Computed values

We ran rev-vdW-DF2 on an ordered monolayer of the thiol C4H10S (R-SH → RS* + ½ H2, R = butyl) on unmodified copper (111) (packing density 4.55 molecules/nm², 1 per supercell) (remark: not checked against measurements) and found that its work function of the uncoated surface is 5.06 eV.